Computed values

r2SCAN gives Mg3Mo2O8(SeO3) (P-1) a first-order pressure coefficient of the electronic gap of -1.4 meV/GPa, a computed change in band gap per unit volumetric strain of 0.14 eV, a computed dE_g^dir/d ln V of 0.17 eV and a bulk modulus of 104 GPa.

r2SCAN predicts that SrLa4Al4TiO15 (Cmmm) has a first-order pressure coefficient of the electronic gap of 14.3 meV/GPa, a computed change in band gap per unit volumetric strain of -2.94 eV and a bulk modulus of 205 GPa.

r2SCAN gives orthorhombic LaCrSi (Pnma, no. 62) a first-order pressure coefficient of the electronic gap of 0.4 meV/GPa, a computed change in band gap per unit volumetric strain of -0.03 eV, a computed dE_g^dir/d ln V of -0.02 eV, a logarithmic volume derivative of the magnetic moment of 0.48 and a bulk modulus of 68.4 GPa.

r2SCAN predicts that orthorhombic La3AsO6 (Cmc2_1, no. 36) has a first-order pressure coefficient of the electronic gap of -14.6 meV/GPa, a computed change in band gap per unit volumetric strain of 1.40 eV, a computed dE_g^dir/d ln V of 1.18 eV and a bulk modulus of 96.5 GPa.

r2SCAN+rVV10 gives monoclinic VO3 (C2/m, no. 12) a first-order pressure coefficient of the electronic gap of 103 meV/GPa, a computed change in band gap per unit volumetric strain of -1.28 eV, a computed dE_g^dir/d ln V of -1.22 eV, a logarithmic volume derivative of the magnetic moment of 0.01 and a bulk modulus of 12.4 GPa.

r2SCAN predicts that monoclinic Pd(SeO3)2 (P2_1/c, no. 14) has a first-order pressure coefficient of the electronic gap of 43.5 meV/GPa, a computed change in band gap per unit volumetric strain of -1.52 eV, a computed dE_g^dir/d ln V of -2.32 eV and a bulk modulus of 34.9 GPa.

r2SCAN gives monoclinic CaIn2Si2O8 (P2_1/c, no. 14) a first-order pressure coefficient of the electronic gap of 32.5 meV/GPa, a computed change in band gap per unit volumetric strain of -2.58 eV and a bulk modulus of 79.5 GPa.

r2SCAN+U gives monoclinic CaLa2MoO6 (P2_1/c, no. 14) a first-order pressure coefficient of the electronic gap of -0.6 meV/GPa, a computed change in band gap per unit volumetric strain of 0.09 eV, a computed dE_g^dir/d ln V of 0.25 eV, a logarithmic volume derivative of the magnetic moment of 0.23 and a bulk modulus of 146 GPa.

r2SCAN+rVV10 predicts that Cs2CoSe2 (Ibam) has a first-order pressure coefficient of the electronic gap of -38.9 meV/GPa, a computed change in band gap per unit volumetric strain of 0.88 eV, a computed dE_g^dir/d ln V of 0.80 eV, a logarithmic volume derivative of the magnetic moment of 0.18 and a bulk modulus of 22.5 GPa.

r2SCAN gives silinaite (NaLiSi2O5·2H2O) a first-order pressure coefficient of the electronic gap of 102 meV/GPa, a computed change in band gap per unit volumetric strain of -5.28 eV, a computed dE_g^dir/d ln V of -5.28 eV and a bulk modulus of 52.0 GPa.

r2SCAN gives cubic HfGeF6 (Fm-3m, no. 225) a first-order pressure coefficient of the electronic gap of -84.9 meV/GPa, a computed change in band gap per unit volumetric strain of 5.51 eV, a computed dE_g^dir/d ln V of 5.51 eV and a bulk modulus of 64.9 GPa.

r2SCAN+U gives monoclinic MnTi(PO4)2 (P2_1/m, no. 11) a first-order pressure coefficient of the electronic gap of -57.5 meV/GPa, a computed change in band gap per unit volumetric strain of 2.96 eV, a computed dE_g^dir/d ln V of 2.95 eV, a logarithmic volume derivative of the magnetic moment of 0.02 and a bulk modulus of 51.4 GPa.

r2SCAN+rVV10 predicts that monoclinic Ba2P7Br (P2_1/m, no. 11) has a first-order pressure coefficient of the electronic gap of -109 meV/GPa, a computed change in band gap per unit volumetric strain of 3.79 eV, a computed dE_g^dir/d ln V of 3.29 eV and a bulk modulus of 34.6 GPa.

r2SCAN gives Mg4Sb2O9 (P-3c1) a first-order pressure coefficient of the electronic gap of 41.6 meV/GPa, a computed change in band gap per unit volumetric strain of -6.49 eV, a computed dE_g^dir/d ln V of -6.51 eV and a bulk modulus of 156 GPa.

r2SCAN+rVV10 predicts that tetragonal Sr8AuBi5 (I-4, no. 82) has a first-order pressure coefficient of the electronic gap of -24.2 meV/GPa, a computed change in band gap per unit volumetric strain of 0.77 eV, a computed dE_g^dir/d ln V of 0.55 eV and a bulk modulus of 31.9 GPa.

r2SCAN+U gives monoclinic SrLaMnSbO6 (Pc, no. 7) a first-order pressure coefficient of the electronic gap of -0.7 meV/GPa, a computed change in band gap per unit volumetric strain of 0.10 eV, a computed dE_g^dir/d ln V of 0.15 eV, a logarithmic volume derivative of the magnetic moment of 0.07 and a bulk modulus of 142 GPa.

r2SCAN+U gives NiCoGaO4 (P4122) a first-order pressure coefficient of the electronic gap of 7.7 meV/GPa, a computed change in band gap per unit volumetric strain of -1.61 eV, a computed dE_g^dir/d ln V of -1.78 eV, a logarithmic volume derivative of the magnetic moment of 2.97 and a bulk modulus of 209 GPa.

r2SCAN+rVV10 gives C6H4Cl2CuN2 (P21/c) a first-order pressure coefficient of the electronic gap of -81.3 meV/GPa, a computed change in band gap per unit volumetric strain of 1.18 eV, a computed dE_g^dir/d ln V of 0.95 eV, a logarithmic volume derivative of the magnetic moment of 0.03 and a bulk modulus of 14.5 GPa.

r2SCAN predicts that La3Y5O12 (P1) has a first-order pressure coefficient of the electronic gap of 9.4 meV/GPa, a computed change in band gap per unit volumetric strain of -1.26 eV, a computed dE_g^dir/d ln V of -2.39 eV and a bulk modulus of 134 GPa.

r2SCAN gives hexagonal Tb3FeGaS7 (P6_3, no. 173) (remark: 4f levels left out; 4f moments left out) a first-order pressure coefficient of the electronic gap of -16.8 meV/GPa, a computed change in band gap per unit volumetric strain of 1.13 eV, a computed dE_g^dir/d ln V of 0.36 eV, a logarithmic volume derivative of the magnetic moment of 0.15 and a bulk modulus of 67.1 GPa.

r2SCAN gives O3-NaRhO2 (R-3m, no. 166) a first-order pressure coefficient of the electronic gap of 17.3 meV/GPa, a computed change in band gap per unit volumetric strain of -2.23 eV, a computed dE_g^dir/d ln V of -1.75 eV and a bulk modulus of 129 GPa.

r2SCAN gives triclinic Ca(AsF6)F (P-1, no. 2) a first-order pressure coefficient of the electronic gap of 20.1 meV/GPa, a computed change in band gap per unit volumetric strain of -0.81 eV, a computed dE_g^dir/d ln V of -0.80 eV and a bulk modulus of 40.1 GPa.

r2SCAN+rVV10 gives monoclinic C13H8BrNOS (P2_1, no. 4) a first-order pressure coefficient of the electronic gap of -69.3 meV/GPa, a computed change in band gap per unit volumetric strain of 0.74 eV, a computed dE_g^dir/d ln V of 1.07 eV and a bulk modulus of 10.7 GPa.

r2SCAN+rVV10 predicts that K2AuAs (Cmcm) has a first-order pressure coefficient of the electronic gap of 4.7 meV/GPa, a computed change in band gap per unit volumetric strain of -0.12 eV, a computed dE_g^dir/d ln V of 0.42 eV and a bulk modulus of 24.6 GPa.